DFT results

With r2SCAN, we obtain for an O atom (bonded to 1 In, 1 Ga and 2 Zn; 2.52 Å from the defect) at an O vacancy holding two H (charge +2; as one H on metal and a hydroxyl; the missing O was bonded to 1 Ga and 3 Zn; nearest metals Ga at 1.7 Å, Zn at 2.0 Å, Zn at 2.1 Å, Zn at 2.4 Å and Ga at 3.3 Å) in amorphous indium gallium zinc oxide with an atomic ratio of In:Ga:Zn = 1:3:6 (remark: not checked against measurements; a learned potential made the glass; includes a lasting rearrangement of the glass; without the cell's charged background, about 0.2 eV higher per unit of positive charge; with the core hole its sign may differ) an initial-state O 1s core-level shift (CLS) from the mean O binding energy in the defect-free film of 0.58 eV and an initial-state O 1s core-level binding energy shift relative to the same atom in the defect-free structure of 0.09 eV.

With r2SCAN, we obtain for a H-for-O substitution (HO) in wurtzite BeO (P6₃mc, No. 186) (q = -1, H displaced from the lattice site on relaxation, similar to a vacancy–interstitial complex) a H–Be distance for the 2 nearest Be atoms among the neighbors of H and of its initial site of 1.36 Å, a longitudinal force constant between H and each of the 2 nearest Be atoms neighboring it or its starting site of 7.5 eV/Å², a d(H–Be) for the 3rd closest Be neighboring H or its starting site of 1.58 Å, a stretching constant k(H–Be) for the 3rd nearest Be among atoms neighboring H or its starting site of 0.0 eV/Å², a H–O distance for the 2 nearest O atoms among the neighbors of H and of its initial site of 2.02 Å and a longitudinal force constant between H and each of the 2 nearest O atoms neighboring it or its starting site of 5.5 eV/Å².

Calculations on an Al-for-Ta substitution (AlTa) in theta-TaN with r2SCAN (remark: not checked against measurements) yield a V_rel of -1.9 Å³, a slope of the defect formation energy versus biaxial strain in the (001) plane (tensile positive) of 74 meV/% and a dE_f/dε (uniaxial stress ∥ [100], tensile ε > 0) of 26 meV/%.

Calculations on a surface Mo atom (bonded to 10 Mo, and to Cl of the adsorbate; level with the adsorbate-free surface's top heavy atom; one of 4 alike) beside the adsorbed product of the step BCl3 → BCl2* + Cl* on bare Mo(110) (coverage 0.89 per nm²) with r2SCAN+rVV10 (remark: the product may have lower forms) yield a smallest bonded Mo–Mo distance of 2.62 Å, a longest Mo-Mo bond distance of 3.15 Å and a Mo–Cl bond length to the adsorbate of 2.57 Å.

Calculations on NaCl-type Al₀.₇₅Sc₀.₂₅N with magnesium substituting for 4.17% of the cations and oxygen for 4.17% of the anions (0 GPa, Al₃₄Sc₁₂Mg₂N₄₆O₂ quasirandom supercell, single configuration) with r2SCAN (remark: not checked against measurements) yield an a-axis length of 4.184 Å.

With BEEF-vdW on rescaled rev-vdW-DF2 geometries, we obtain for substitutional C at the Co site 0.1 Å below the Co/Si-terminated CoSi(100) surface (C displaced from the lattice site after relaxation) (remark: the same calculation in rev-vdW-DF2 missed its lab check on pure metals; reference state: run without spin, though it may be magnetic) an E_seg (vs. equivalent site 4.3 Å deep, negative when this site is preferred) of -2.09 eV.

With PBEsol + Boltzmann transport with a constant relaxation time, we obtain for intermetallic TaPd (P4/nmm, No. 129) (relaxed using the r2SCAN functional) (remark: the same calculation in r2SCAN missed its lab check on Hall coefficients for a constant mean free path; a component's sign depends on the scattering that is assumed; so anisotropic that a polycrystal's value can lie far from the mean) an ordinary Hall coefficient for B ∥ a and ωcτ ≪ 1 at 295 K (RH < 0 for electrons) of 1.45 ×10⁻¹⁰ m³/C, an ordinary weak-field Hall coefficient at 295 K with the field along the c axis (negative for electron-like carriers) of -0.083 ×10⁻¹⁰ m³/C and a direction-averaged ordinary low-field Hall coefficient RH at 295 K (negative for electrons) of 0.939 ×10⁻¹⁰ m³/C.

With PBEsol, we obtain for site-exchange disorder in intermetallic CuAl₂ (I4/mcm, No. 140) (S_LRO = 0.51, versus 1 for the ordered crystal and 0 for random site occupancy) (remark: the lattice partly rebuilt itself on relaxing; a cell changed shape, which a film might not allow) a ρ of 4.40 g/cm³ and a volumetric strain with respect to the ideal crystal with an equal number of sites (error bar of at least 0.5 percentage points) of 2.1 %.

With r2SCAN, we obtain for intermetallic NiAl (Pm3̄m, No. 221) (relaxed (110)[001] shear, constant hydrostatic P = 8 GPa, stress and strain measured from the pressurized state) a ΔV/V0 at shear strain γ = 1.4% of 0.0 %, a ΔV/V0 at shear strain γ = 3.5% of 0.1 %, a ΔV/V0 at shear strain γ = 7% of 0.4 %, a ΔV/V0 at shear strain γ = 10.5% of 0.8 %, a ΔV/V0 at shear strain γ = 14% of 1.3 % and a ΔV/V0 at shear strain γ = 17.5% of 2.0 %.

Calculations on the gas-phase reaction Te(OH) → Te + OH with PBE0-D3(BJ) yield a Te-O bond length to the leaving ligand in the reactant of 1.952 Å, a total Wiberg-Mayer bond order to the dissociating ligand of 0.99, a relaxed force constant of the bond that breaks of 350 N/m, a Bader charge of the leaving ligand in the reactant of -0.52 e and an electronic dissociation energy to unrelaxed fragments of 281 kJ mol⁻¹.

With PBEsol, we obtain for Co solute at the Σ13 (431)/[1̄11] symmetrical tilt grain boundary of fcc Cu (one impurity atom per 0.98 nm²) (remark: only its sign in r2SCAN was checked against measurements) a Δ(2γ_int) per solute atom in the Rice-Wang model, solute in the as-cleaved position (negative = embrittling) of 0.35 eV.

Calculations on the gas-phase dissociative electron attachment e⁻ + Pt(PF3)4 → Pt(PF3)3⁻ + PF3 with B2GP-PLYP-D3(BJ)//ωB97X-D3(BJ) (remark: not checked against measurements) yield a reaction threshold energy from thermochemistry at 0 K of -0.32 eV.

With transition-state theory on rev-vdW-DF2//r2SCAN+rVV10, we obtain for the reaction [C4H7O]* + Mo(PhEt)2 → [C4H7O]Mo(PhEt)* + PhEt (Mo(PhEt)2 = bis(ethylbenzene)molybdenum) at a full inhibitor layer of butanal (bound by butanal → C4H7O* + ½ H2; 4.0 per nm²) on pristine W(110) (10 Pa gas pressure, 1.48 nm² cell) (remark: not checked against measurements; a structure isn't fully relaxed; from a constrained structure, not a true saddle; with estimated vibrations) a log10 of the rate constant from the adsorbed state in s⁻¹ at 250 °C of -6.2.

With PBEsol on r2SCAN+rVV10 geometries, we obtain for TiO₂ in the rutile structure with Pb on 2 of the Ti sites and vacancies on 2 of the O sites in 8 formula units (minimum-energy configuration among those examined, no residual stress, sp. gr. Cm, rutile parent-cell axes (a ≤ b)) (remark: not checked against measurements; the rutile cell is probably only metastable; the rutile cell is partly reconstructed) an average BEC of O along a of -3.00 e, a mean Born effective charge Z*bb of O of -3.00 e and an average c-axis Born charge of oxygen of -2.82 e.

With rev-vdW-DF2, we obtain for a supported Rh_5 cluster on bare α-Al₂O₃(0001) (prior to any reaction with the substrate) (remark: the same calculation in r2SCAN+rVV10 missed its lab check; the flat form isn't level) an energy of the heaped or upright form less the flat-lying form of 0.23 eV.

Calculations on an O atom (bonded to 1 In and 2 Ga; 3.95 Å from the defect) at interstitial H (charge -1; as H on metal; nearest metals Zn at 1.7 Å, Zn at 1.7 Å, Zn at 2.4 Å, Zn at 3.1 Å and In at 3.1 Å) in amorphous indium gallium zinc oxide with an atomic ratio of In:Ga:Zn = 1:3:2 with r2SCAN (remark: such values missed their lab check; a learned potential made the glass; usually not the lowest form at this charge) yield a ¹⁷O quadrupolar coupling constant C_Q of 5.10 MHz and an EFG asymmetry parameter η of 0.59.

With LAK on r2SCAN geometries, we obtain for a Zn atom (bonded to 4 O at 1.92 to 2.05 Å) in amorphous InGaZnO4 of low density (4.75 g/cm³) (defect-free, quenched sample 6) (remark: such values missed their lab check; a learned potential made the glass) a ⁶⁷Zn quadrupole coupling constant (C_Q) of 21.4 MHz.

Calculations on the rock-salt phase of AlN containing 12.5 at.% Zn (cation basis) with a compensating N-site vacancy fraction of 4.17% (0 GPa, Al₄₂Zn₆N₄₆ quasirandom supercell, single configuration) with LDA (remark: the same calculation in r2SCAN+rVV10 missed its lab check) yield a ΔE relative to wurtzite of 238.1 meV per formula unit.

Calculations on the gas-phase reaction Cd(OH) → Cd + OH with ωB97M-V//PBE0-D3(BJ) (remark: not checked against measurements) yield a bond dissociation enthalpy at 298 K of 142.9 kJ mol⁻¹, a Gibbs free energy of reaction at 298 K and 1 bar of 116 kJ mol⁻¹, a Gibbs free energy of reaction at 500 K and 1 bar of 97 kJ mol⁻¹ and a Gibbs free energy of reaction at 700 K and 1 bar of 79 kJ mol⁻¹.

Calculations on Ru(acac)3 adsorbed on H-precovered Ru(0001) (7.5 H/nm²) (1.59 nm² cell, acac: acetylacetonate) with r2SCAN+rVV10//rev-vdW-DF2 (remark: the same calculation in rev-vdW-DF2 missed its lab check on clean surfaces) yield an E_ads (negative if bound) of -3.33 eV and an adsorption energy difference from the bare surface (positive if weaker) of 0.47 eV.

Calculations on the aqueous cleavage of the B-N bond of B(OH)2-NHB(NH2)2 (a cluster model of boron nitride) by HF with H3O⁺ (3 further explicit waters, etchant at 1 mol/L, its parts already together, associative path) with ωB97M-V/C-PCM//B3LYP-D4 (remark: this method missed its lab check; the change with temperature is unreliable) yield a log10 k (Eyring, per bond, k in s⁻¹, 80 °C, 1 M preassociated etchant) of 5.5.

With PBE0-D3(BJ)//ωB97X-D3(BJ), we obtain for the ionizing electron–CF₃CF₂CH₃ collision producing C₂F₅ + CH₃⁺ + 2e in the gas phase (parent molecule: 1,1,1,2,2-pentafluoropropane) a reaction threshold energy from thermochemistry at 0 K of 14.06 eV.

With r2SCAN+rVV10//rev-vdW-DF2, we obtain for the reaction Ru(Me-amd)2* → Ru(Me-amd)* + Me-amd* on Ru/Si-terminated CsCl-type RuSi(110) (Me-amd: N,N'-dimethylacetamidinate) (remark: this method puts whole depositions too far uphill) a reaction energy E_rxn, non-interacting separate adsorbates of 0.73 eV.

Calculations on the reaction H* + H* → H2(g) (recombinative desorption) at an adatom and the nearest rest atom (Ge-H and Ge-H) on otherwise bare Si(111) (2×2) adatom surface (1.54 nm² supercell) with RPBE//r2SCAN+rVV10 (remark: not checked against measurements) yield an overall reaction energy, products separated of 0.45 eV and a ΔE(ads. products), pre-desorption reaction energy of 0.99 eV.